formula & system & method & remark & isotropic ¹¹⁵In HFCC [MHz] & smallest-magnitude eigenvalue of the In-115 hyperfine matrix [MHz] & ¹¹⁵In HFCC (intermediate-magnitude principal component) [MHz] & principal value of A(¹¹⁵In) with the largest magnitude [MHz] \\
\hline
amorphous InGaZnO4 of low density (5.53 g/cm³) & In atom (neighbours O at 2.07, 2.11, 2.15, 2.15 and 2.29 Å; H at 2.01 Å; nearest metal Ga at 3.00 Å; 2.01 Å from the defect) at an O vacancy holding one H (charge 0; as H on metal; the missing O was bonded to 2 In, 1 Ga and 1 Zn; nearest metals Zn at 1.6 Å, In at 2.1 Å, In at 2.7 Å, Ga at 3.2 Å and Zn at 3.5 Å) & r2SCAN & not checked against measurements; a learned potential made the glass; this method's Ga and In couplings were 30 to 70% too small in two measured radicals; the isotropic part lacks core polarization; this form is never the stable one in HSE06 & 303 & 281 & 284 & 343 \\